{"compound": "aluminium tantalate", "space_group": "Cmc2_1", "system": "on the lattice of ScTaO4", "method": "DFT (PBE)", "remark": "doubtful: the result may have an error that comes from the set-up or the analysis", "⟨dNN⟩ (Al site, 7-fold coordination) [Å]": 2.287}